* GeSn4C5 (R3m): rev-vdW-DF2 calculated band gap 0.00 eV
* NbSnS4, nanosheet: WC density of states within about 0.2 eV of the Fermi level 0.470 states/eV per atom
* elemental selenium (P3_121): DFT-PBE (remark: doubtful: it relaxed to a cell whose proportions differ from the given one's by over 8%) elastic constant C44 22.86 GPa, Poisson's ratio (Hill average) 0.240, longitudinal speed of sound in a polycrystal 2.704 km/s, transverse speed of sound in a polycrystal 1.582 km/s, elastic Debye temperature 171.6 K [experiment: Se (amorphous): Poisson's ratio 0.329 (glass), longitudinal speed of sound 1.84 km/s (290 K), transverse speed of sound 0.96 km/s (290 K); Se (phase not stated): Debye temperature 150 K (low-temperature value)]
* CdZn2Te3 (I-4m2): DFT-PBE lowest optical phonon at the zone centre (negative if imaginary) 40.15 cm⁻¹
* V5SiBi2 (I4/mcm): DFT-PBE volume 16.3 Å³/atom
* Cd2SSe (R3m), R3m-ordered, unlike-pair fraction 38%: DFT-PBE calculated band gap 0.58 eV
* Ti2Pt2GeSi (P-4m2), +1.5% biaxial strain in the (001) plane: B3LYP calculated band gap 1.94 eV
* SnSiGe2 (Pmm2): DFT-PBE (remark: without LO-TO splitting) highest zone-center phonon 338 cm-1